Calculated properties

With r2SCAN+rVV10, for the best-conducting or the mean polarisation, we obtain for ZrPbCl$_2$ in P-3m1 a photon energy at which transitions between bands give an ε2 of 1 for the best-conducting or the mean polarisation of 0.97 eV and an energy of the lowest plasmon for the best-conducting or the mean polarisation of 1.48 eV.